First-principles data

When the etch step (*N)SiF3 + HCl(g) → *NH + SiClF3(g) (HCl breaking the last Si-N back bond; once the site has reacted with 2 HF) on OH/NH-terminated β-Si3N4(0001) (6.0 OH/nm², 6.0 NH/nm²) (periodic slab with a lateral area of 1.50 nm²) is calculated with rev-vdW-DF2//r²SCAN+rVV10 (remark: not checked against measurements; the reference surface relaxed to a lower form; the surface is metastable, as it has a lower form), the adsorption energy of the pre-reaction complex (negative if exothermic) is -0.42 eV, the E_rxn (non-interacting products minus non-interacting reactants) is -0.24 eV, the relative energy of the adsorbed product state (separated reactants = 0) is -0.50 eV and the desorption energy of the gas-phase product is 0.26 eV.
We ran rev-vdW-DF2//r²SCAN+rVV10 on the etch step Cl2(g) → Cl (held as an anion, near the surface but with no covalent bond to it) + Cl (on the site's own Si and its neighbour Ge), with the surface's Si-Ge (the named bond) parted (the first reaction of Cl2 near the Si-Ge dimer bond of (*Ge)(*GeCl)(*Si)SiCl) on Si0.5Ge0.5(100) 2×1 with a single Cl bonded to each dimer atom (lateral cell area of 1.22 nm²) (remark: not checked against measurements; one random arrangement of the alloy) and found that its adsorption energy of the unreacted molecule (negative = exothermic) is -0.19 eV and its energy change from the separated reactants to the product is -0.27 eV.
We ran RPBE//r²SCAN+rVV10 on the etch step *GaF3 + HCl(g) → *GaF3-Cl + H (on 1 O) (HCl splitting its H-Cl bond) on fluorinated β-Ga2O3(010), with 2.9 terminal F and 8.7 bridging F per nm² (1.37 nm² cell) (remark: not checked against measurements; the surface is metastable, as it has a lower form) and found that its adsorption energy of the pre-reaction complex (negative if exothermic) is -0.02 eV and its energy of the same dissociation (from the separated reactants to its lowest product found, which may be bonded otherwise than in the equation) is -0.37 eV.
When the etch step (*Si)3SiF + HCl(g) → (*Si)2SiClF + *SiH (HCl breaking the Si-Si back bond) on Si(111) terminated with one H per outermost Si atom (lateral cell area of 1.15 nm²) is calculated with rev-vdW-DF2//r²SCAN+rVV10 (remark: not checked against measurements), the adsorption energy of the unreacted molecule (negative = exothermic) is -0.21 eV and the energy change from the separated reactants to the product is -0.13 eV.
We ran rev-vdW-DF2//r²SCAN+rVV10 on the reaction SiH3CH3(g) → SiH2CH3* + H* (dissociative adsorption) at the two atoms of one dimer (bare Si and bare Si) on bare Si0.25Ge0.75(001)-2×1 surface (2.51 nm² slab cell) (remark: not checked against measurements; one random arrangement of the alloy) and found that its precursor-state adsorption energy before reaction (negative = bound) is -0.45 eV and its energy change on going from the separated reactants to the product is -1.98 eV.
When the reaction N-H* + AlMe2(OiPr) → N-AlMe(OiPr)* + CH4 (first ligand exchange) on (101)-oriented SiO2 in the α-cristobalite phase with a surface NH2 concentration of 4.9/nm² (1.63 nm² slab cell) is calculated with HSE06-D3(BJ)//r²SCAN+rVV10 (remark: not checked against measurements; the surface is metastable, as it has a lower form), the precursor-state adsorption energy before reaction (negative = bound) is -1.70 eV, the reaction energy with both reactants and products at infinite separation is -2.28 eV, the E(separated products, best site found) − E(separated reactants) is -2.38 eV, the energy change from separated reactants to products still adsorbed on the surface is -2.45 eV and the product desorption energy is 0.17 eV.
When the reaction Mo(CO)6 → Mo(CO)5* + CO (neutral ligand's displacement) on monoclinic HfO2(-111) with hydroxyl coverages of 2.3 OH/nm² (terminal) and 2.3 OH/nm² (bridging) (1.31 nm² slab cell) is calculated with HSE06-D3(BJ)//r²SCAN+rVV10 (remark: not checked against measurements; a more strongly bound state lies off this path), the precursor-state adsorption energy before reaction (negative = bound) is -0.98 eV.
When the ligand transfer F* + HBr → Br* + HF, which hands Br to a top Zn atom (originally bonded to 4 F and 1 O) on fluorinated ZnO(10-10) in the wurtzite structure, 11.9×10¹⁴ F/cm² (lateral cell area of 1.34 nm²) is calculated with ωB97M-V//r²SCAN+rVV10 (remark: not checked against measurements; the surface is metastable, as it has a lower form), the adsorption energy of the unreacted molecule (negative = exothermic) is -0.36 eV, the energy of the separated products relative to the separated reactants is -0.70 eV, the reaction energy with products still adsorbed, relative to the separated reactants is -0.96 eV and the E_des of the gaseous product is 0.26 eV.